CdTa2O6 in Pnma was studied in r2SCAN, where its incompressibility equals 136 GPa.